BEEF-vdW run on Ti5Ir6Cu [Immm, No. 71] finished: density of electronic states g(E) within roughly 0.4 eV on either side of the Fermi level = 0.750 states/eV per atom
PBEsol run on LaCoSn4 [Cmcm, No. 63] finished: density of electronic states g(E) within roughly 0.4 eV on either side of the Fermi level = 0.600 states/eV per atom